First-principles data

the transition state of the gas-phase reaction Ru(C2H5)Cp(CO)2 + B(OH)(OSiH3)2 → Ru(OB(OSiH3)2)Cp(CO)2 + C2H6, singlet path, step 1 of 2; second reactant: a molecular model of boron's hydroxyl; surface modeled: silica by ωB97X-D3(BJ) -> H-C distance (bond that the reaction forms) 1.25 Å, H-C Mayer bond order (bond that the reaction forms) 0.52